Formula	Space group	Functional	Remark	Formation energy referenced to the R3m phases of CdHgZn$_{2}$S$_{4}$ and CdHgZn$_{2}$Se$_{4}$ [meV atom⁻¹]
Cd$_{2}$Hg$_{2}$Zn$_{4}$Se$_{7}$S	No. 6	DFT (r2SCAN)	doubtful: it includes the strain energy of another functional's geometry	-4.758